We ran PBE on the (11-20) surface of InGaBAs3 (P3m1) (3.9 Å film) and found that its valence band maximum below the vacuum level is 5.31 eV.
When a two-dimensional crystal of tetragonal barium tetrafluorostannate (2 layers) is calculated with PBE+D3, the electron effective mass is 0.47 mₑ.
When InP (110) (film 10.4 angstroms in thickness) is calculated with r2SCAN, the CBM depth below vacuum is 4.01 eV. As measured, it has an electron affinity of 4.38 eV (single crystal, (110) face, photoelectric threshold minus gap).
When Al$_3$PAsSb (010) (Imm2) (film 8.2 angstroms in thickness) is calculated with PBEsol (remark: doubtful: it includes the strain energy of another functional's geometry), the surface formation energy is 0.74 J/m².
We ran PBE on chalcopyrite MgGeP$_2$ (110) (film 8.2 angstroms in thickness) and found that its computed E$_{gap}$ is 1.04 eV. When bulk MgGeP2 (sphalerite, F-43m) is measured, the band gap is 2.0 eV.
We ran PBE on Cu replacing Co (CuCo) in Fe$_2$CoPd (P4/mmm) (x_Cu = 25%) and found that its cell length a is 2.714 Å, its lattice parameter c is 6.928 Å, its avg. dopant–NN distance (12 neighbors) is 2.586 Å and its per-atom volume change ΔV/V$_0$ is 0.238 %.
When BaNi$_2$PAs (100) (I4mm) (film 4.0 angstroms in thickness) is calculated with LDA, the electronic DOS in a window of about ±0.2 eV centered on the Fermi energy is 0.492 states/eV per atom.
We ran optB88-vdW on a free-standing 2D crystal of In$_2$GaSe$_4$ (P3m1) (2 layers thick) (remark: doubtful) and found that its work function is 4.54 eV.
We ran LDA on chalcopyrite MgSnAs$_2$ and found that its computed maximum bandgap in the neighbourhood of the Fermi energy is 0.413 eV and its computed E$_{LUMO}$ − E$_{HOMO}$ is 0.413 eV.
When the (001) surface of galena (PbS) (film 14.6 angstroms in thickness) is calculated with PBE (remark: doubtful: it includes the strain energy of another functional's geometry), the surface formation energy is 0.24 J/m².
When a neutral Te-on-P antisite in a sheet of AsPTe3 (30-atom cell) is calculated with PBE, the work function is 3.95 eV.
When ilmenite CdSnO$_3$ is calculated with PBEsol, the volume is 13.0 Å³/atom.